Simulation summary

Mn2(BO3)F (Pnma)
functional: r2SCAN+U
elastic constant (C44): 24.1 GPa
elastic constant (C55): 55.9 GPa
elastic constant (C66): 30.1 GPa